[DFT-LDA] polar orthorhombic (Pca21) HfO2 with Sc on 12.5% of the cation sites and Mo on 6.25% of the cation sites, stress-free, one quasi-random Hf26Sc4Mo2O64 cell (remark: not checked against measurements): mean high-frequency relative permittivity = 5.48
[r2SCAN ΔSCF] non-crystalline In-Zn oxide of metal composition In:Zn = 1:2, O atom (neighbours Zn at 1.93 Å (which has 4 O), Zn at 1.97 Å (4 O), Zn at 1.97 Å (4 O), In at 2.20 Å (5 O); 2.74 Å from the defect) at an O vacancy (charge 0; the missing O was bonded to 2 In and 2 Zn; nearest metals Zn at 1.7 Å, In at 2.1 Å, In at 2.1 Å, Zn at 2.7 Å and Zn at 3.3 Å) (remark: not checked against measurements; a learned potential made the glass; it may ionize in a larger cell): ΔBE(O 1s) relative to the O mean in the defect-free film = 0.19 eV